compound, case, functional, remark, result
CHCHC* → CHC* + CH* on Al-terminated RuAl(100), -, harmonic transition-state theory on r2SCAN+rVV10//rev-vdW-DF2, the same calculation in rev-vdW-DF2 missed its lab check on barriers, lg(k_fwd/s⁻¹) at 200 °C -3.2; lg(k_fwd/s⁻¹) at 300 °C -0.2; lg(k_fwd/s⁻¹) at 400 °C 1.9; base-10 logarithm of the per-site reverse rate constant in s⁻¹ at 300 °C and unit coverages 7.0
low-density non-crystalline InGaZnO4 (mass density 5.53 g/cm³), "O atom (bonded to 3 Ga; 2.46 Å from the defect) at an O vacancy (charge 0; the missing O was bonded to 2 Ga and 2 Zn; nearest metals Ga at 1.2 Å, Zn at 1.8 Å, Zn at 1.9 Å, Ga at 2.6 Å and Ga at 2.9 Å)", HSE06 on r2SCAN geometries, such values missed their lab check; a learned potential made the glass, ¹⁷O quadrupole coupling constant (C_Q) 5.94 MHz